DFT results

PBEsol predicts that Zn replacing Si (Zn$_{Si}$) (next to 1 Mo, 5 Pt and 2 Si) in Pt$_2$MoSi$_3$ (Pmc2$_1$) (1 out of 12) has a substitutional energy of 0.90 eV.
optB88-vdW predicts that As replacing Te (As$_{Te}$) in 1T-platinum ditelluride (1 out of 18) (remark: doubtful: it includes the strain energy of another functional's geometry) has a substitutional energy of 0.27 eV.
PBE predicts that In replacing Ti (In$_{Ti}$) in TiZrBa$_2$O$_6$ (Pmm2) (1 out of 4) (remark: doubtful: it includes the strain energy of another functional's geometry) has a substitutional energy of 6.57 eV.
PBEsol gives As replacing Te (As$_{Te}$) (site 1 of 2) in Pb$_5$SSe$_2$Te$_2$ (Cm) (1 out of 6) a substitutional energy of 1.23 eV.
PBEsol predicts that Al replacing Si (Al$_{Si}$) (next to 2 Ge, 3 Si, 2 V and 3 W) in W$_2$VGe$_3$Si$_3$ (Cm) (1 out of 9) has a substitutional energy of 0.33 eV.
MACE-MPA-0 (machine-learned potential) predicts that O substituting for N (next to 1 Ge and 2 Si) in GeSi5N8 (I-4) (1 in 16) has a substitutional energy of -1.97 eV.
rSCAN predicts that As replacing Si (As$_{Si}$) (5-fold site) in IrLaSi$_3$ (I4mm) (1 out of 15) (remark: doubtful: it includes the strain energy of another functional's geometry) has a substitutional energy of -0.16 eV.
PET-OMat-S+D3(BJ) (machine-learned potential) predicts that Cd substituting for Bi in tetragonal BiOI (P4/nmm) (1 in 8) has a substitutional energy of 0.91 eV.
PBEsol gives P replacing C (P$_{C}$) (next to 3 Nb and 3 Ta) in NbTa$_2$C$_3$ (P$\bar{3}$m1) (1 out of 12) a substitutional energy of 1.58 eV.
PET-OMat-S (machine-learned potential) gives a substitutional P atom (P$_{Se}$) in Se (elemental selenium) (P3$_1$21) ((0001)-oriented, in-plane biaxial strain of -0.8%, 1 of 27 sites doped) a substitutional energy of 0.53 eV.
PBE+D3(BJ) predicts that Cl replacing Se (Cl$_{Se}$) (site 1 of 3) in Hf$_2$Se$_3$Te (P3m1) (1 out of 12) has a substitutional energy of -0.79 eV.
PET-OMat-S (machine-learned potential) predicts that Sb substituting for Sn in antiperovskite Sr3SnO (Pm-3m) (1 in 7) has a substitutional energy of -0.48 eV.
MACE-MPA-0 (machine-learned potential) predicts that Au replacing Pd (Au$_{Pd}$) in cubic palladium diselenide (1 out of 8) has a substitutional energy of 0.91 eV.
rev-vdW-DF2 gives Sb substituting for Se (next to 1 Mo and 2 W) in TaWMo2Se8 (Pmm2) (1 in 16) a substitutional energy of 2.09 eV.
PBEsol gives Se replacing F (Se$_{F}$) (site 3 of 3) in Ba$_2$HF$_3$ (R3m) (1 out of 12) a substitutional energy of 6.36 eV.
MACE-MPA-0 (machine-learned potential) predicts that Si replacing As (Si$_{As}$) (site 1 of 2) in Cu$_6$As$_2$P$_3$Br$_3$ (R3) (1 out of 4) has a substitutional energy of 0.19 eV.